Rh3LaSi2 (P6/mmm), DFT-r2SCAN optimised crystal structure by LAK → average Fermi velocity 8.34 ×10⁵ m/s
YPd (Cmcm), r2SCAN structure, axes a < c < b by HSE06 → average Fermi velocity 6.62 ×10⁵ m/s
AlRhLi2 (F-43m), DFT-r2SCAN optimised crystal structure by LAK → average Fermi velocity 8.89 ×10⁵ m/s
Nb3Bi2S6 (P63/mcm), DFT-r2SCAN optimised crystal structure by r2SCAN with spin–orbit coupling → average Fermi velocity 3.39 ×10⁵ m/s
Mo, DFT-r2SCAN optimised crystal structure by PBEsol → average Fermi velocity 9.15 ×10⁵ m/s
CrB-type SrSi, r²SCAN meta-GGA geometry, axes labelled b, a, c from longest to shortest by HSE06 → average Fermi velocity 5.27 ×10⁵ m/s
L21 CuNi2Sb, DFT-r2SCAN optimised crystal structure by HSE06 (remark: the lattice has imaginary phonons at 295 K in one or more functionals) → average Fermi velocity 9.54 ×10⁵ m/s
Ga10NiLa2 (I4/mmm), DFT-r2SCAN optimised crystal structure by HSE06 → average Fermi velocity 7.80 ×10⁵ m/s
TaBaSe3 (P63/mmc), DFT-r2SCAN optimised crystal structure by r2SCAN with spin–orbit coupling (remark: without dispersion, so weakly bound layers or chains may lie too far apart) → average Fermi velocity 4.57 ×10⁵ m/s
Zr5GeSb3 (P63/mcm), DFT-r2SCAN optimised crystal structure by LAK → average Fermi velocity 4.04 ×10⁵ m/s
SrZnSi (P63/mmc), r2SCAN structure by LAK → average Fermi velocity 4.27 ×10⁵ m/s
Pt2LuB (P6222), DFT-r2SCAN optimised crystal structure by PBEsol → average Fermi velocity 3.18 ×10⁵ m/s
WP2 (C2/m), r2SCAN-optimized geometry with lattice parameters b < c < a by HSE06 → average Fermi velocity 4.85 ×10⁵ m/s
Al5Ni2Zr (I4/mmm), DFT-r2SCAN optimised crystal structure by r2SCAN with spin–orbit coupling → average Fermi velocity 6.00 ×10⁵ m/s
LuNi2 Laves phase (Fd-3m), r2SCAN structure by LAK → average Fermi velocity 3.50 ×10⁵ m/s
Heusler SnNi2Mg, DFT-r2SCAN optimised crystal structure by PBEsol → average Fermi velocity 6.95 ×10⁵ m/s
Ta5N6 (P63/mcm), DFT-r2SCAN optimised crystal structure by PBEsol → average Fermi velocity 3.42 ×10⁵ m/s
Cd3Lu (Cmcm), r²SCAN meta-GGA geometry, axes labelled b, a, c from longest to shortest by r2SCAN with spin–orbit coupling → average Fermi velocity 8.05 ×10⁵ m/s
Pd4La3Si4 (Immm), crystal structure from r²SCAN, cell edges a, b, c in order of increasing length by LAK → average Fermi velocity 4.47 ×10⁵ m/s
La2Ni2Zn (Immm), r2SCAN structure, axes a < b < c by HSE06 → average Fermi velocity 4.98 ×10⁵ m/s
Rh4YB4 (P42/nmc), DFT-r2SCAN optimised crystal structure by r²SCAN → average Fermi velocity 3.93 ×10⁵ m/s
CuZrGeAs (P4/nmm), DFT-r2SCAN optimised crystal structure by PBEsol → average Fermi velocity 6.72 ×10⁵ m/s
Cu3P (P-3m1), DFT-r2SCAN optimised crystal structure by PBEsol (remark: the lattice has imaginary phonons at 295 K in one or more functionals) → average Fermi velocity 7.15 ×10⁵ m/s
OsZrSi (Pnma), r2SCAN cell and atomic positions, with c > a > b by PBEsol (remark: it has a gap, or nearly one, in some functional, so may be no metal) → average Fermi velocity 2.40 ×10⁵ m/s
CuScSi (Pnma), r2SCAN cell and atomic positions, with c > a > b by r²SCAN → average Fermi velocity 3.16 ×10⁵ m/s
NiPdTe (Pnma), r2SCAN structure, axes b < c < a by LAK → average Fermi velocity 4.49 ×10⁵ m/s
Rh2YSi2 (I4/mmm), DFT-r2SCAN optimised crystal structure by HSE06 → average Fermi velocity 7.28 ×10⁵ m/s
B20 SnRh, DFT-r2SCAN optimised crystal structure by r2SCAN with spin–orbit coupling → average Fermi velocity 3.26 ×10⁵ m/s
Tl2Pt (I4/mcm), DFT-r2SCAN optimised crystal structure by LAK → average Fermi velocity 8.22 ×10⁵ m/s
Mo6CaS8 (R-3), DFT-r2SCAN optimised crystal structure by HSE06 → average Fermi velocity 2.00 ×10⁵ m/s
InPtSr (Pnma), r2SCAN cell and atomic positions, with c > a > b by LAK → average Fermi velocity 6.01 ×10⁵ m/s
GaNi2Y2 (Immm), crystal structure from r²SCAN, cell edges a, b, c in order of increasing length by LAK → average Fermi velocity 4.73 ×10⁵ m/s